DFT results

CrB-type tantalum monoboride, +0.75% uniaxial deformation along [001] by DFT (PBEsol) (remark: without LO-TO splitting) -> highest-frequency Γ mode without LO–TO splitting 590 cm⁻¹
zinc-blende cobalt mononitride, external pressure of 3 GPa by AM05 (remark: without LO-TO splitting) -> highest-frequency Γ mode without LO–TO splitting 656 cm⁻¹
LiOsF6 (space group P312) by DFT (PBEsol) (remark: without LO-TO splitting) -> highest-frequency Γ mode without LO–TO splitting 668 cm⁻¹
KBaSeCl (space group P4/mmm) by DFT (PBEsol) (remark: without LO-TO splitting) -> highest-frequency Γ mode without LO–TO splitting 158 cm⁻¹